Calculated properties

| formula | space group | method | result |
|---|---|---|---|
| BaNi$_{3}$Ge$_{2}$ | P6$_{3}$/mmc | r²SCAN | field gradient Vzz (Ba) -13.7 ×10²¹ V/m²; field gradient's asymmetry (Ba) 0.00; quadrupole coupling size (Ba) 78.4 MHz; highest NQR line (Ba) 39.2 MHz |
| Ba2Ag3In6 | P-62m | r²SCAN | electrons per atom (filled shells, In 5p) 2.3; band centre from the Fermi level (filled shells, In 5p) -2.47 eV |
| HgP$_{2}$ | P4$_{3}$2$_{1}$2 | HSE | calculated band gap 1.82 eV |
| RhPt$_{4}$ | R$\bar{3}$m | r²SCAN | formation energy -0.01 eV per atom |